First-principles data

HfSe2S [P21/m] / evGW0 / computed band-gap energy: 1.51 eV
Fe₅CoPd₂N₂ [I4/mmm] / DFT-r2SCAN / mean atomic volume: 11.3 A^3/atom
Sr₂LaTaO₆ [P2₁/c] / DFT-r2SCAN / incompressibility: 134 GPa
HfMoRu [Cmcm] / DFT-r2SCAN / computed band-gap energy: 0.00 eV
CaMn₂F₆ [Ccce] / r2SCAN+U / maximum local moment m_max: 4.23 μB / net magnetization: 0.00 T / energy of the lowest non-ferromagnetic order relative to the ferromagnetic state: -5 meV per magnetic atom
AlPO₄ [I4₁] / DFT-r2SCAN / incompressibility: 32 GPa; vs observed: AlPO4 (α-quartz type, P3121): bulk modulus = 29.3 GPa (298 K, adiabatic, Hill average from single-crystal constants, ultrasonic pulse)
LiBaBiIrO₆ [Cm] / DFT-HSE06 (remark: the magnetic order is undecided) / maximum local moment m_max: 1.07 μB / net magnetization: 0.00 T / energy of the lowest non-ferromagnetic order relative to the ferromagnetic state: -25 meV per magnetic atom
ScCrTaO7 [P1] / r2SCAN+rVV10 / computed minimum direct band gap: 2.27 eV